{"formula": "Sc₂ZrIn", "sg": "P4/mmm", "xc": "r2SCAN", "Sc magnetic moment [μ_B]": 0.46, "Zr magnetic moment [μ_B]": 0.83, "In magnetic moment [μ_B]": -0.07}
{"formula": "Ca2LaFe3O8", "sg": "Pmc21", "xc": "r2SCAN+U", "valence-band separation Ev1 − Ev2 within the VBM spin channel [eV]": 0.00}